Relaxed structures from a DFT study of CH3C(CH2)(CH3)N adsorbed on Mo(110) precovered with 23.2 B per nm²

They can include metastable forms and reference structures, such as a clean host or a free molecule. Learned potentials proposed many of the starting structures, and made any amorphous part.

A slab (B26C4H8Mo64N), relaxed in rev-vdW-DF2 with the first 32 atoms held:
103
Lattice="10.9074 0 0 -3.6358 10.2836 0 0 0 25" pbc="T T F"
Mo 0 0 6
Mo 2.727 0 6
Mo 5.454 0 6
Mo 8.181 0 6
Mo -0.909 2.571 6
Mo 1.818 2.571 6
Mo 4.545 2.571 6
Mo 7.272 2.571 6
Mo -1.818 5.142 6
Mo 0.909 5.142 6
Mo 3.636 5.142 6
Mo 6.363 5.142 6
Mo -2.727 7.713 6
Mo 0 7.713 6
Mo 2.727 7.713 6
Mo 5.454 7.713 6
Mo 0.909 1.285 8.226
Mo 3.636 1.285 8.226
Mo 6.363 1.285 8.226
Mo 9.089 1.285 8.226
Mo 0 3.856 8.226
Mo 2.727 3.856 8.226
Mo 5.454 3.856 8.226
Mo 8.181 3.856 8.226
Mo -0.909 6.427 8.226
Mo 1.818 6.427 8.226
Mo 4.545 6.427 8.226
Mo 7.272 6.427 8.226
Mo -1.818 8.998 8.226
Mo 0.909 8.998 8.226
Mo 3.636 8.998 8.226
Mo 6.363 8.998 8.226
Mo 4.542 2.597 10.308
Mo 6.353 5.117 10.317
Mo -2.711 7.725 10.305
Mo -0.925 10.266 10.315
Mo 10.893 0.025 10.516
Mo 1.756 2.611 10.513
Mo 7.285 2.559 10.522
Mo -1.758 5.087 10.487
Mo 3.576 5.173 10.491
Mo 0.057 7.676 10.471
Mo 2.753 7.757 10.491
Mo 5.405 7.766 10.457
Mo 1.868 10.251 10.485
Mo 8.188 0.023 10.57
Mo -0.909 2.568 10.617
Mo 0.896 5.117 10.551
Mo 3.613 1.317 12.272
Mo 7.271 6.428 12.273
Mo 5.272 3.935 12.476
Mo -1.706 8.907 12.465
Mo 1.917 6.493 12.63
Mo 6.242 1.388 12.796
Mo -1.038 6.439 12.803
Mo 4.7 6.434 12.778
Mo 6.481 8.94 12.779
Mo 1.023 1.211 12.935
Mo 9.067 1.282 12.916
Mo 8.042 3.942 12.867
Mo 3.664 9.039 12.887
Mo 0.836 9.095 12.854
Mo -0.029 3.84 13.003
Mo 2.731 3.763 13.183
B 2.732 0.046 14.038
B 4.542 2.44 14.062
B 6.415 5.165 14.053
B 8.067 7.695 14.062
B 6.268 3.264 14.308
B -2.7 9.531 14.323
B 4.385 0.673 14.365
B 2.904 1.767 14.361
B 1.403 5.211 14.446
B 7.993 5.925 14.408
B 6.476 6.944 14.395
B 0.665 7.048 14.363
B 10.478 0.226 14.531
B -0.332 2.007 14.542
B 7.616 2.267 14.534
B 3.316 5.743 14.45
B 2.061 8.136 14.508
B 5.148 8.07 14.512
B 2.217 10 14.481
B 7.448 0.479 14.558
B 9.24 3.018 14.597
B -1.58 4.812 14.625
B 3.572 7.407 14.568
B 5.23 9.811 14.554
B 1.335 2.55 14.82
B -0.164 5.644 14.772
N 2.594 4.77 15.191
C 1.427 3.034 16.368
H 4.202 2.767 16.465
C 2.494 4.15 16.548
H 0.443 3.407 16.692
H 4.614 4.435 16.938
H 1.666 2.17 17.011
C 3.853 3.642 17.023
H 1.045 5.663 17.183
C 2.008 5.245 17.507
H 2.744 6.062 17.567
H 3.775 3.357 18.083
H 1.881 4.814 18.51

A slab (B26C4H8Mo64N), relaxed in rev-vdW-DF2 with the first 32 atoms held:
103
Lattice="10.9074 0 0 -3.6358 10.2836 0 0 0 25" pbc="T T F"
Mo 0 0 6
Mo 2.727 0 6
Mo 5.454 0 6
Mo 8.181 0 6
Mo -0.909 2.571 6
Mo 1.818 2.571 6
Mo 4.545 2.571 6
Mo 7.272 2.571 6
Mo -1.818 5.142 6
Mo 0.909 5.142 6
Mo 3.636 5.142 6
Mo 6.363 5.142 6
Mo -2.727 7.713 6
Mo 0 7.713 6
Mo 2.727 7.713 6
Mo 5.454 7.713 6
Mo 0.909 1.285 8.226
Mo 3.636 1.285 8.226
Mo 6.363 1.285 8.226
Mo 9.089 1.285 8.226
Mo 0 3.856 8.226
Mo 2.727 3.856 8.226
Mo 5.454 3.856 8.226
Mo 8.181 3.856 8.226
Mo -0.909 6.427 8.226
Mo 1.818 6.427 8.226
Mo 4.545 6.427 8.226
Mo 7.272 6.427 8.226
Mo -1.818 8.998 8.226
Mo 0.909 8.998 8.226
Mo 3.636 8.998 8.226
Mo 6.363 8.998 8.226
Mo 4.566 2.588 10.317
Mo 6.337 5.136 10.308
Mo -2.715 7.734 10.315
Mo -0.915 10.265 10.305
Mo 10.879 0.005 10.516
Mo 1.752 2.6 10.457
Mo 7.288 2.563 10.522
Mo -1.771 5.105 10.485
Mo 0.876 5.103 10.491
Mo 3.587 5.188 10.491
Mo 0.053 7.671 10.471
Mo 5.396 7.758 10.513
Mo 1.89 10.245 10.487
Mo 8.183 0.001 10.617
Mo 9.98 2.556 10.57
Mo 2.746 7.734 10.551
Mo 3.635 1.286 12.273
Mo 7.234 6.438 12.272
Mo 5.319 4.002 12.476
Mo -1.695 8.923 12.465
Mo 1.789 6.312 12.63
Mo 1.003 1.194 12.779
Mo 2.772 3.708 12.779
Mo 8.044 3.937 12.796
Mo 0.854 9.117 12.804
Mo 9.085 1.308 12.915
Mo 6.236 1.388 12.867
Mo -0.029 3.816 12.887
Mo -1.025 6.465 12.854
Mo 6.471 8.916 12.935
Mo 3.641 9.031 13.003
Mo 4.633 6.455 13.182
B 8.139 7.693 14.038
B 2.705 0.114 14.062
B 4.54 2.514 14.052
B 6.485 5.187 14.063
B 6.284 3.287 14.308
B -2.615 9.652 14.323
B 4.349 0.774 14.408
B 2.883 1.864 14.395
B 8.099 5.926 14.365
B 6.573 6.957 14.362
B 2.826 7.224 14.447
B 0.848 7.309 14.363
B 10.551 0.33 14.531
B 7.674 2.348 14.534
B 1.379 2.741 14.513
B -1.418 4.86 14.481
B 2.962 5.243 14.451
B 0.288 5.629 14.508
B 5.269 9.928 14.542
B 7.506 0.566 14.596
B -0.235 2.083 14.554
B 9.303 3.102 14.557
B 1.479 4.448 14.568
B 2.208 10.169 14.624
B 5.312 8.175 14.819
B 1.897 8.557 14.771
N 3.638 6.249 15.193
C 4.886 7.929 16.367
H 6.061 5.402 16.467
C 4.189 6.552 16.55
H 4.207 8.734 16.689
H 4.626 4.459 16.941
C 5.12 5.44 17.026
H 5.78 7.994 17.01
H 2.28 7.416 17.183
C 2.995 6.649 17.509
H 2.47 5.683 17.573
H 5.363 5.609 18.085
H 3.36 6.916 18.51

A slab (B26C4H8Mo64N), relaxed in rev-vdW-DF2 with the first 32 atoms held:
103
Lattice="10.9074 0 0 -3.6358 10.2836 0 0 0 25" pbc="T T F"
Mo 0 0 6
Mo 2.727 0 6
Mo 5.454 0 6
Mo 8.181 0 6
Mo -0.909 2.571 6
Mo 1.818 2.571 6
Mo 4.545 2.571 6
Mo 7.272 2.571 6
Mo -1.818 5.142 6
Mo 0.909 5.142 6
Mo 3.636 5.142 6
Mo 6.363 5.142 6
Mo -2.727 7.713 6
Mo 0 7.713 6
Mo 2.727 7.713 6
Mo 5.454 7.713 6
Mo 0.909 1.285 8.226
Mo 3.636 1.285 8.226
Mo 6.363 1.285 8.226
Mo 9.089 1.285 8.226
Mo 0 3.856 8.226
Mo 2.727 3.856 8.226
Mo 5.454 3.856 8.226
Mo 8.181 3.856 8.226
Mo -0.909 6.427 8.226
Mo 1.818 6.427 8.226
Mo 4.545 6.427 8.226
Mo 7.272 6.427 8.226
Mo -1.818 8.998 8.226
Mo 0.909 8.998 8.226
Mo 3.636 8.998 8.226
Mo 6.363 8.998 8.226
Mo 4.541 2.58 10.339
Mo 6.337 5.121 10.306
Mo -2.709 7.739 10.323
Mo 2.722 0.009 10.361
Mo 10.89 0.009 10.523
Mo 1.774 2.59 10.494
Mo 7.289 2.571 10.501
Mo -1.775 5.098 10.464
Mo 0.893 5.117 10.528
Mo 3.579 5.171 10.488
Mo 0.039 7.686 10.468
Mo 2.75 7.735 10.524
Mo 5.398 7.767 10.473
Mo 1.874 10.261 10.454
Mo 8.199 0.006 10.572
Mo 9.999 2.557 10.574
Mo 7.232 6.407 12.257
Mo 3.691 1.288 12.424
Mo 5.317 3.942 12.503
Mo -1.702 8.903 12.54
Mo 6.325 1.417 12.706
Mo 1.796 6.425 12.678
Mo 0.878 9.099 12.716
Mo 0.99 1.17 12.844
Mo 2.777 3.729 12.843
Mo 8.053 3.947 12.807
Mo -1.079 6.441 12.814
Mo 4.672 6.426 12.815
Mo 9.073 1.319 12.883
Mo -0.019 3.859 12.885
Mo 3.643 9.049 12.928
Mo 6.526 8.957 12.876
B 2.655 0.054 14.047
B 8.041 7.631 14.001
B 4.656 2.492 14.118
B 6.454 5.156 14.066
B 0.487 7.39 14.237
B 3.101 5.531 14.278
B 10.431 0.326 14.439
B 6.291 3.265 14.356
B 8.037 5.902 14.366
B 6.45 6.925 14.385
B 7.496 0.523 14.522
B 2.734 1.923 14.502
B 7.676 2.304 14.509
B 1.339 2.898 14.478
B 1.59 4.733 14.52
B -1.44 4.867 14.499
B 0.207 5.695 14.525
B 3.389 7.213 14.535
B 5.053 7.999 14.52
B 2 8.193 14.484
B 2.248 10.03 14.479
B -0.242 2.108 14.556
B 9.3 3.103 14.561
B -2.666 9.547 14.569
B 5.225 9.787 14.568
B 4.603 0.822 14.739
N 3.171 0.654 15.317
C -2.207 9.396 16.148
H -1.83 8.367 16.285
C 2.559 0.099 16.598
H 0.458 8.838 16.746
H -3.08 9.502 16.811
H 1.183 1.765 16.93
C 2.022 1.262 17.429
C 0.02 9.641 17.357
H 2.814 2.004 17.614
H 4.461 0.044 17.662
H -0.411 9.188 18.262
H 1.67 0.883 18.399

A slab (B26C4H8Mo64N), relaxed in rev-vdW-DF2 with the first 32 atoms held:
103
Lattice="10.9074 0 0 -3.6358 10.2836 0 0 0 25" pbc="T T F"
Mo 0 0 6
Mo 2.727 0 6
Mo 5.454 0 6
Mo 8.181 0 6
Mo -0.909 2.571 6
Mo 1.818 2.571 6
Mo 4.545 2.571 6
Mo 7.272 2.571 6
Mo -1.818 5.142 6
Mo 0.909 5.142 6
Mo 3.636 5.142 6
Mo 6.363 5.142 6
Mo -2.727 7.713 6
Mo 0 7.713 6
Mo 2.727 7.713 6
Mo 5.454 7.713 6
Mo 0.909 1.285 8.226
Mo 3.636 1.285 8.226
Mo 6.363 1.285 8.226
Mo 9.089 1.285 8.226
Mo 0 3.856 8.226
Mo 2.727 3.856 8.226
Mo 5.454 3.856 8.226
Mo 8.181 3.856 8.226
Mo -0.909 6.427 8.226
Mo 1.818 6.427 8.226
Mo 4.545 6.427 8.226
Mo 7.272 6.427 8.226
Mo -1.818 8.998 8.226
Mo 0.909 8.998 8.226
Mo 3.636 8.998 8.226
Mo 6.363 8.998 8.226
Mo 4.545 2.582 10.311
Mo 6.34 5.117 10.27
Mo -1.776 5.091 10.446
Mo -2.692 7.76 10.369
Mo -0.924 10.251 10.363
Mo 1.887 10.275 10.449
Mo 1.757 2.61 10.471
Mo 7.304 2.552 10.489
Mo 3.562 5.198 10.473
Mo 0.028 7.698 10.5
Mo 2.735 7.736 10.545
Mo 5.404 7.771 10.477
Mo 0.004 0.002 10.563
Mo 8.201 0.012 10.58
Mo -0.904 2.557 10.582
Mo 0.897 5.137 10.55
Mo 7.188 6.346 12.228
Mo 3.637 1.32 12.301
Mo 5.355 3.95 12.411
Mo -1.597 8.928 12.741
Mo 0.953 9.213 12.732
Mo 1.05 1.198 12.804
Mo 6.286 1.418 12.809
Mo 2.807 3.793 12.835
Mo 8.063 3.902 12.797
Mo -1.12 6.388 12.753
Mo 4.623 6.407 12.81
Mo 9.102 1.283 12.922
Mo -0.012 3.82 12.854
Mo 1.691 6.519 12.857
Mo 6.537 8.9 12.881
Mo 3.691 9.04 12.86
B 8.007 7.498 13.921
B 4.634 2.587 14.052
B 6.44 5.101 14.058
B 2.896 0.295 14.252
B 6.319 3.297 14.303
B 3.098 5.54 14.297
B 8.024 5.827 14.341
B 4.539 0.872 14.359
B 2.994 2.063 14.409
B 0.183 5.6 14.4
B 6.431 6.873 14.367
B 0.308 7.509 14.437
B 2.059 8.266 14.437
B 10.396 0.361 14.509
B 7.69 2.303 14.515
B 1.44 2.88 14.528
B 1.6 4.714 14.531
B -1.429 4.831 14.472
B 3.382 7.228 14.546
B 5.049 7.984 14.52
B -2.825 9.696 14.547
B 2.265 10.056 14.489
B 7.496 0.508 14.566
B -0.18 2.111 14.572
B 9.319 3.073 14.561
B 5.203 9.763 14.561
N -1.5 9.649 15.086
C -0.244 7.667 15.963
H -0.92 6.823 16.167
C -1.027 8.959 16.328
H 7.942 7.969 16.584
H 0.601 7.552 16.664
H 0.805 10.131 16.663
C -2.274 8.613 17.148
C -0.164 9.936 17.136
H 2.948 0.609 17.282
H -2.811 9.527 17.444
H -1.974 8.07 18.056
H 0.026 9.49 18.123

A slab (B26C4H8Mo64N), relaxed in rev-vdW-DF2 with the first 32 atoms held:
103
Lattice="10.9074 0 0 -3.6358 10.2836 0 0 0 25" pbc="T T F"
Mo 0 0 6
Mo 2.727 0 6
Mo 5.454 0 6
Mo 8.181 0 6
Mo -0.909 2.571 6
Mo 1.818 2.571 6
Mo 4.545 2.571 6
Mo 7.272 2.571 6
Mo -1.818 5.142 6
Mo 0.909 5.142 6
Mo 3.636 5.142 6
Mo 6.363 5.142 6
Mo -2.727 7.713 6
Mo 0 7.713 6
Mo 2.727 7.713 6
Mo 5.454 7.713 6
Mo 0.909 1.285 8.226
Mo 3.636 1.285 8.226
Mo 6.363 1.285 8.226
Mo 9.089 1.285 8.226
Mo 0 3.856 8.226
Mo 2.727 3.856 8.226
Mo 5.454 3.856 8.226
Mo 8.181 3.856 8.226
Mo -0.909 6.427 8.226
Mo 1.818 6.427 8.226
Mo 4.545 6.427 8.226
Mo 7.272 6.427 8.226
Mo -1.818 8.998 8.226
Mo 0.909 8.998 8.226
Mo 3.636 8.998 8.226
Mo 6.363 8.998 8.226
Mo 4.556 2.593 10.32
Mo 6.336 5.128 10.324
Mo -2.711 7.724 10.316
Mo -0.914 10.259 10.327
Mo 10.893 0.014 10.511
Mo 1.757 2.595 10.467
Mo 7.287 2.562 10.521
Mo -1.773 5.098 10.469
Mo 0.889 5.13 10.546
Mo 3.592 5.171 10.467
Mo 0.058 7.67 10.482
Mo 5.396 7.769 10.475
Mo 1.885 10.245 10.469
Mo 8.191 0.017 10.591
Mo 9.998 2.564 10.607
Mo 2.742 7.729 10.57
Mo 3.643 1.289 12.287
Mo 7.257 6.431 12.285
Mo 5.288 3.965 12.509
Mo -1.685 8.9 12.482
Mo 1.867 6.331 12.716
Mo 1.02 1.182 12.836
Mo 6.274 1.386 12.783
Mo 2.71 3.709 12.778
Mo 8.041 3.915 12.812
Mo -1.054 6.416 12.816
Mo 6.514 8.957 12.78
Mo 0.855 9.125 12.835
Mo -0.037 3.802 12.898
Mo 4.69 6.45 12.865
Mo 9.077 1.278 12.952
Mo 3.66 9.002 13.006
B 2.718 0.093 14.059
B 4.57 2.45 14.076
B 6.469 5.162 14.08
B 8.097 7.695 14.061
B 0.566 7.266 14.234
B 6.278 3.247 14.339
B 3.375 5.414 14.349
B -2.653 9.583 14.328
B 4.375 0.697 14.421
B 2.891 1.841 14.402
B 8.066 5.912 14.395
B 6.521 6.945 14.402
B 2.053 8.116 14.377
B 10.527 0.276 14.537
B 1.399 2.758 14.519
B -1.456 4.828 14.498
B 0.2 5.601 14.478
B 5.19 8.071 14.489
B 2.216 10.051 14.494
B 7.473 0.497 14.584
B -0.221 2.074 14.577
B 7.653 2.287 14.55
B 9.29 3.059 14.569
B 5.271 9.814 14.572
B 1.532 4.543 14.818
B 3.57 7.332 14.787
N 2.73 5.041 15.537
C 3.729 7.063 16.41
H 4.788 6.903 16.668
C 2.921 5.784 16.805
H 1.008 6.848 16.858
H 3.39 7.941 16.982
H 4.686 4.585 17.24
C 1.58 6.123 17.452
H 0.965 5.217 17.573
C 3.748 4.883 17.731
H 3.185 3.973 17.989
H 1.761 6.556 18.447
H 3.992 5.421 18.66
